First-principles data

crystal; space group; system; functional; mean nearest-neighbor separation [Å]; thickness t measured between outermost atomic centres [Å]; average layer spacing d_avg [Å]
ordered GaSe₀.₅S₀.₅; P-3m1, No. 164; isolated sheet, 4L; PBE+D3(BJ); 2.408; 28.19; 7.794